Simulation summary

According to DFT (r2SCAN), the nickel silicide NiSi (Pnma) (MnP structure, setting with c > a > b) has a Bader charge of Si (on the site beside 6 Ni and 2 Si) of 0.55 e and a Bader charge of Ni (on the site beside 6 Si and 4 Ni) of -0.55 e.

At the r²SCAN on r²SCAN+rVV10 geometries level, a surface Si atom (bonded to 3 O, and to F of the adsorbate; 1.2 Å below the adsorbate-free surface's top heavy atom) beside reacted hexafluorobutadiene (split into C5H3F5 (with CH3 from the slab, with no bond to the surface) and F (on Si)) on amorphous SiO₂ with 4.1 Si-CH₃ groups/nm² (θ = 0.69 nm⁻²) (remark: one small patch, and a learned potential made the glass; other products may be lower) shows a Q_Bader of Si (ground state) of 3.23 e and a QTAIM charge of Si in the presence of the core hole, including the hole's charge of 3.50 e.

At the r²SCAN on r²SCAN+rVV10 geometries level, a surface Si atom (bonded to H and 2 Si, and to C of the adsorbate; 1.4 Å below the adsorbate-free surface's top heavy atom) beside reacted CO (inserted into a surface Si-Si bond) on Si(100)-(2×1) with one OH and one H coadsorbed on each dimer in a non-alternating arrangement along the row (θ = 0.85 nm⁻²) (remark: other products may be lower) shows a Q_Bader of Si (ground state) of 1.19 e and a QTAIM charge of Si in the presence of the core hole, including the hole's charge of -0.10 e.

According to DFT (r2SCAN), P on N's site in beta-Si3N4 (P63/m) (charge 0, on the N site with 3 Si at 1.73 to 1.74 Å) has a q_Bader(Si) averaged over 2 atoms 3.4 Å from the defect center of 3.08 e, a q_Bader(Si) averaged over 2 atoms 4.2 Å from the defect center of 3.09 e and a Bader charge of one N atom 4.8 Å from the defect center of -2.31 e.

At the r²SCAN on r²SCAN+rVV10 geometries level, a surface Si atom (bonded to 2 Co and Si, and to O of the adsorbate; 0.1 Å above the adsorbate-free surface's top heavy atom) beside reacted N2O (split into N2 (on Co) and O (on Si)) on CoSi₂(111) without adsorbates, its outer trilayer consisting of one Co plane between two Si planes (θ = 0.91 nm⁻²) (remark: other products may be lower) shows a Q_Bader of Si (ground state) of 1.11 e and a QTAIM charge of Si in the presence of the core hole, including the hole's charge of 0.44 e.

At the DFT (r2SCAN) level, the vacancy-vacancy pair (V_C–V_C) in 4H-SiC (P6₃mc) (4H polytype, charge state +2, at the C site with 4 Si neighbors at 1.89 Å and the C site with 4 Si neighbors at 1.88–1.90 Å) (remark: the vacancy's electrons may be shared out unevenly) shows a Bader charge of one Si atom 3.3 Å from the defect center of 2.06 e, a q_Bader(C) averaged over 2 atoms 3.4 Å from the defect center of -2.69 e, a q_Bader(C) averaged over 4 atoms 4.0 Å from the defect center of -2.69 e and a Bader charge of one C atom 4.5 Å from the defect center of -2.67 e.